GW (G₀W₀@r2SCAN) gives β-magnesium sulfate a calculated energy gap of 9.7 eV. an optimally tuned hybrid (PBE-based, with a spin-orbit correction) predicts that Ba₂TeF₂ (space group #139) has a calculated Eg,dir − Eg,fund (OT hybrid functional) of 0.01 eV.